compound; symmetry; method; remark; V/N [A^3/atom]
SnSrCu₂Se₄; I-42m; MS1; doubtful: it relaxed to a cell whose proportions differ from the given one's by over 8%; 26.1